First-principles data

HSE06 gives orthorhombic K2Li4BiSb (Pmm2) (-2.25% uniaxial deformation along [001]) an average volume per atom of 28 Å3/atom.

HISS gives ZrPd2Ag (I4/mmm) an average volume per atom of 17 Å3/atom.

BEEF-vdW predicts that Ga7AlS8 (P3m1) has an average volume per atom of 24 Å3/atom.

SevenNet-0 (machine-learned potential) predicts that tetragonal AgAu2In (P4/mmm) has an average volume per atom of 19 Å3/atom.

r2SCAN gives orthorhombic HfV2Pd2 (Cmcm) an average volume per atom of 16 Å3/atom.

PBEsol gives tetragonal ordered Zr2Al0.5Ga0.5 (I422) an average volume per atom of 20 Å3/atom.

LDA predicts that trigonal Sn2As2Te5 (P-3m1) ((0001)-plane biaxial strain: -2%) has an average volume per atom of 28 Å3/atom.

PET-OMAD-S+D3(BJ) (machine-learned potential) gives rhombohedral MgHg6Se5Te2 (R3m) ((0001)-plane biaxial strain: -1.6%) an average volume per atom of 29 Å3/atom.